Pb2ZnTeO6 (space group C2/m) was studied in r2SCAN meta-GGA, where its effective mass of electrons equals 0.53 mₑ.
Within r²SCAN+rVV10, K2CdHBr5 (space group Cmc2_1) is found to have an effective mass of electrons of 0.41 mₑ.
Within r²SCAN+U+rVV10, Mn5(TeO3)4Cl2 (space group P2_1/c) is found to have an effective mass of electrons of 2.10 mₑ.
Within r²SCAN+rVV10, C28H18Br4CoF2N2O2 (space group C2) is found to have an effective mass of electrons of 26.00 mₑ.
C5H7Cl3O (space group P2_1/c) was studied in r²SCAN+rVV10, where its effective mass of electrons equals 4.40 mₑ.
CdBO2(OH) (space group P21/c) was studied in r2SCAN meta-GGA, where its effective mass of electrons equals 0.45 mₑ.
Within r²SCAN+U, SrBiFeTiO6 (space group R3) is found to have an effective mass of electrons of 7.60 mₑ.
Within r2SCAN meta-GGA, CsCaScF6 (space group Imma) is found to have an effective mass of electrons of 3.90 mₑ.
CdAl2Br8 (space group C2/m) was studied in r²SCAN+rVV10, where its effective mass of electrons equals 0.66 mₑ.
C14H12F12I2N2 (space group P-1) was studied in r²SCAN+rVV10, where its effective mass of electrons equals 15.00 mₑ.
NaAgMnBr6 (space group P312) was studied in r²SCAN+U+rVV10, where its effective mass of electrons equals 4.60 mₑ.
Within r²SCAN+rVV10, Li4SmY3Te8 (space group R-3m) is found to have an effective mass of electrons of 0.42 mₑ.
Within r2SCAN meta-GGA, AcIrH4 (space group C2/c) is found to have an effective mass of electrons of 0.34 mₑ.
Within r2SCAN meta-GGA, KSrTbWO6 (space group F-43m) is found to have an effective mass of electrons of 0.68 mₑ.
Within r²SCAN+rVV10, LiAl2(OH)6Cl (space group P6_3/mcm) is found to have an effective mass of electrons of 0.56 mₑ.
Within r²SCAN+rVV10, C5H7NO (space group P2_1/c) is found to have an effective mass of electrons of 2.20 mₑ.
SrNpZrO6 (space group P-31c) was studied in r2SCAN meta-GGA, where its effective mass of electrons equals 26.00 mₑ.
Within r²SCAN+U+rVV10, MnFe2I6Br2 (space group P-3) is found to have an effective mass of electrons of 13.00 mₑ.
Within r²SCAN+rVV10, CuGeO3 (space group C2/m) is found to have an effective mass of electrons of 3.70 mₑ.
Cs2KEuCl6 (space group Fm-3m) was studied in r²SCAN+rVV10, where its effective mass of electrons equals 13.00 mₑ.
Within r²SCAN+U, CoSO4 (space group I-4) is found to have an effective mass of electrons of 22.00 mₑ.
B8O (space group Cm) was studied in r2SCAN meta-GGA, where its effective mass of electrons equals 1.10 mₑ.
Na4ZnPd3O8 (space group C2/m) was studied in r2SCAN meta-GGA, where its effective mass of electrons equals 0.71 mₑ.
BaSe (space group Pm-3m) was studied in r²SCAN+rVV10, where its effective mass of electrons equals 0.42 mₑ.